formula	space group	case	functional	remark	result
reactant complex of the gas-phase reaction Mo(CO)5 + cyclo[NHSiH2NHSiH2] → MoH(cyclo[NSiH2NHSiH2])(CO)5	-	singlet; second reactant: a molecular model of a silazane ring of two Si; surface modeled: silicon nitride	PW6B95-D3(BJ)//ωB97X-D3(BJ)	not checked against measurements; a structure keeps a stray imaginary mode	enthalpy relative to the separated reactants at 298 K -105.8 kJ/mol
otherwise H-covered GaN(0001), strained by +1.5% in its plane	-	reaction NH2* + H* → NH3(g) (recombinative desorption) at two neighbouring top atoms (Ga-NH2 and Ga-H), H on three top atoms in four, 1.08 nm² cell	RPBE//r²SCAN+rVV10	not checked against measurements	reaction energy to the separated products 1.84 eV; ΔE_rxn (adsorbed products, before desorption) 0.64 eV; energy required to desorb the gaseous product 1.19 eV
CH2CH2OH* + O* -> CHCH2OH* + OH* on Ru (0001)	-	-	harmonic transition-state theory on r²SCAN+rVV10//rev-vdW-DF2	the same calculation in rev-vdW-DF2 missed its lab check on barriers	log10(kf/s⁻¹) at 200 °C, per site at unit coverages -1.6; log10(kf/s⁻¹) at 300 °C, per site at unit coverages 1.0; log10(kf/s⁻¹) at 400 °C, per site at unit coverages 2.9; log₁₀(k_−1/s⁻¹), reverse step, per site with θ = 1 for each reacting adsorbate, T = 300 °C 4.5
ZrF(NH2)⁺ + F + 2e⁻ channel in electron ionization of gaseous ZrF2(NH2)	-	-	r²SCAN-D4//ωB97X-D3(BJ)	not checked against measurements	reaction threshold energy from thermochemistry at 0 K 13.47 eV
Si-I	-	Sn–vacancy pair (v_Si–Sn_Si), net spin 1 μB at charge +1 and 2 μB at charge 0	DD-r²SCAN	it has rearranged away from the named sites; the spin is unsure	total mass-weighted distortion ΔQ (+1/0) 0.60 amu^½ Å; maximum atomic displacement between charge states +1 and 0 0.03 Å
ferroelectric orthorhombic (Pca2_1) Hf0.5Zr0.5O2 with 1.56% uncompensated oxygen vacancies (per O site)	-	clamped to the polar phase's (001) plane at -2% biaxial strain, in its own lowest orientation, one quasi-random Hf16Zr16O63 cell	r²SCAN+rVV10	not checked against measurements	smallest pseudocubic lattice constant 4.939 Å; intermediate pseudocubic lattice parameter 5.144 Å; maximum pseudocubic lattice parameter 5.265 Å
W solute at the Σ19(116)[1-10] symmetric tilt GB in bcc Mo	-	substituting for Mo, 1.63 solute atoms per nm²	r2SCAN meta-GGA	the solute's site lies off the boundary plane	minimum W-Mo distance 2.68 Å; Bader-analysis charge state of the tungsten solute (negative = electrons gained) -0.13 e; segregation-induced normal expansion of the grain boundary, relative to the undecorated boundary 0.00 Å
protolytic elimination of HCl from CuCl + HCOOH to form Cu(HCOO) in the gas phase	-	-	collision-limit rate theory on CCSD(T)//ωB97X-D3(BJ)	the same calculation in ωB97M-V missed its lab check on rates; no saddle was found, and the real rate may be far lower; the pair may be trapped as a complex	log10 of an upper bound on the high-pressure-limit rate coefficient in cm³ molecule⁻¹ s⁻¹ at 100 °C -14.9; log10 of an upper bound on the high-pressure-limit rate coefficient in cm³ molecule⁻¹ s⁻¹ at 200 °C -13.8; log10 of an upper bound on the high-pressure-limit rate coefficient in cm³ molecule⁻¹ s⁻¹ at 300 °C -13.1; log10 of an upper bound on the high-pressure-limit rate coefficient in cm³ molecule⁻¹ s⁻¹ at 400 °C -12.5
fluorine-covered α-cristobalite SiO2(101) at 4.9 F atoms/nm²	-	etch step (*O)3SiF + H2O(g) → (*O)2SiF(OH) + *OH (H2O breaking the Si-O back bond), 1.63 nm² cell	RPBE//r²SCAN+rVV10	r2SCAN+rVV10 missed its lab check on barriers	intrinsic activation barrier (referenced to the adsorbed reactants) 1.42 eV; TS energy relative to isolated reactants 1.47 eV; backward activation energy Ea,b 0.51 eV; overall Ea (max. rise from any state to a later state) 1.47 eV
CH2NCH* → CH2NC* + H* on Ni/Si-terminated NiSi(111)	-	-	harmonic transition-state theory on r²SCAN+rVV10//rev-vdW-DF2	the same calculation in rev-vdW-DF2 missed its lab check on barriers	log10 k_fwd (s⁻¹) at 200 °C 3.5; log10 k_fwd (s⁻¹) at 300 °C 5.2; log10 k_fwd (s⁻¹) at 400 °C 6.5; log₁₀(k_−1/s⁻¹), reverse step, per site with θ = 1 for each reacting adsorbate, T = 300 °C 4.6
gaseous ZnMe(OiPr)	-	name: isopropoxo(methyl)zinc	ωB97X-D3(BJ)	-	q_Hirshfeld(Zn) 0.53 e; methyl ligand Hirshfeld charge q(Me) -0.20 e; net charge on the O-i-Pr group from Hirshfeld population analysis -0.33 e
InGaZnO4 in the amorphous state	-	O atom (bonded to 2 In and 1 Ga; 2.82 Å from the defect) at interstitial H (charge -1; as H on metal; nearest metals Ga at 1.9 Å, In at 1.9 Å, Ga at 3.2 Å, Ga at 3.2 Å and Ga at 3.4 Å)	r2SCAN meta-GGA	such values missed their lab check; a learned potential made the glass; usually not the lowest form at this charge; includes a lasting rearrangement of the glass	C_Q(¹⁷O) 5.00 MHz; η (EFG) 0.47
reaction Mo(O)H(g) + e⁻ → MoH⁻(g) + O(g)	-	-	ωB97M-V//ωB97X-D3(BJ)	not checked against measurements; a ground state's spin is unsure	reaction threshold energy from thermochemistry at 0 K 5.27 eV
slab of hexagonal wurtzite AlN(0001) in contact on both sides with the B-terminated surface of short-circuited TiB2(0001) electrodes	-	8 cation planes thick, AlB2-type TiB2 strained to fit the film, abrupt single-domain model, planes counted from the interface that the polarization points away from	r²SCAN+rVV10	not checked against measurements	out-of-plane polar cation–anion displacement δz in cation plane 1 0.58 Å; out-of-plane polar cation–anion displacement δz in cation plane 2 0.61 Å; out-of-plane polar cation–anion displacement δz in cation plane 3 0.61 Å; out-of-plane polar cation–anion displacement δz in cation plane 4 0.60 Å; out-of-plane polar cation–anion displacement δz in cation plane 5 0.60 Å; out-of-plane polar cation–anion displacement δz in cation plane 6 0.61 Å
sinoite (Si2ON2)	-	Mg substituting for Si	HSE06 hybrid DFT	the host's gap may be too narrow	acceptor ionization energy (0/−1) 1.18 eV; E_CBM - E(0/−1) 5.41 eV; E(−1/−2) - E_VBM 1.84 eV; E_CBM - E(−1/−2) 4.76 eV
amorphous Si3N4 with 4.3 NH2 and 4.3 NH per nm²	-	reaction N-H* + Ru(tmm)(CO)3 → N-Ru(CO)3(tmm·H)* (Ru(tmm)(CO)3 = tricarbonyl(trimethylenemethane)ruthenium) at a full inhibitor layer of HCOOH (bound by HCOOH + NH2* → CHO2* + NH3; 4.3 per nm²), less one molecule per cell,, 1.16 nm² cell	HSE06-D3(BJ)//r²SCAN+rVV10	not checked against measurements; from a constrained structure, not a true saddle; its edge-sharing tetrahedra may be unusually reactive; one patch of a glass that a learned potential made; the slab has a lower form; the true top may be higher	ETS relative to the separated reactants 0.78 eV; ΔE‡ (from the adsorbed state) 1.44 eV; ΔETS, inhibited minus uninhibited surface, each at its best site 0.43 eV
gas-phase reaction InCl2(NEtMe) → InHCl2 + MeN=CHMe	-	-	transition-state theory on PBE0-D3(BJ)	not checked against measurements	log10 of the high-pressure-limit unimolecular rate constant k∞ in s⁻¹ at 200 °C -3.2; log10 of the high-pressure-limit unimolecular rate constant k∞ in s⁻¹ at 300 °C -0.3; log10 of the high-pressure-limit unimolecular rate constant k∞ in s⁻¹ at 400 °C 1.8
TaF2* + H* → TaF* + HF* on Si-terminated TaSi2(10-12)	-	-	optB88-vdW//rev-vdW-DF2	the same calculation in rev-vdW-DF2 missed its lab check; the saddle is only one stage's, and another may be higher; DFT didn't follow the whole path	transition-state energy relative to the separately adsorbed reactants 1.57 eV
ordered In0.75Al0.25As	P-43m, no. 215	Ru interstitial, an ordered alloy, with the pure elements as reservoirs	rev-vdW-DF2 with HSE06 band edges	a lower state may be missing; not checked against measurements	E_form (EF at midgap) 2.85 eV; thermodynamically stable charge state at EF = E_VBM + Eg/2 1 e
the gas-phase ion-pair formation e⁻ + BMe2Cl → BMe2⁺ + Cl⁻ + e⁻	-	-	B2GP-PLYP-D3(BJ)//ωB97X-D3(BJ)	not checked against measurements	reaction threshold energy from thermochemistry at 0 K 7.77 eV
amorphous Al2O3 with 7.2 OH/nm²	-	inhibitor layer of hexanethiol (bound by HexSH + OH* → C6H13S* + H2O), 1.11 nm² cell, 0.9 molecules per nm²	r²SCAN+rVV10	one patch of a glass that a learned potential made; the slab has a lower form	⟨d(S–Al)⟩ for bonds to the surface 2.22 Å; average Bader charge on each molecule's largest adsorbed fragment -0.80 e; change in the cell's dipole moment from the uninhibited surface (positive if its positive end points outward) -0.11 e Å
zinc-blende Ge0.5Si0.5	-	Ni substituting for Ge	DD-RSH-CAM	less sure for a partly filled d or f shell; this method missed its lab check	acceptor ionization energy (0/−1) 0.20 eV; E_CBM - E(0/−1) 0.80 eV
the gas-phase dissociation SF3Br⁺ → SF3 + Br⁺	-	-	ωB97M-V//ωB97X-D3(BJ)	not checked against measurements	reaction energy for dissociation at 0 K 3.83 eV
amorphous 5:1:6 indium-gallium-zinc oxide	-	O atom (of a hydroxyl; neighbours Zn at 2.03 Å (which has 4 O), In at 2.29 Å (5 O); H at 0.988 Å; 0.99 Å from the defect) at interstitial H (charge -1; as a hydroxyl; nearest metals In at 2.6 Å, Zn at 2.6 Å, In at 2.7 Å, Zn at 2.7 Å and In at 2.8 Å)	r2SCAN meta-GGA	such values missed their lab check; a learned potential made the glass; the structure isn't a minimum in HSE06; it may ionize in a larger cell; metals trap two of the electrons, and in HSE06 such forms are almost never as stable as charge +1	C_Q(¹⁷O) -5.39 MHz; η (EFG) 0.52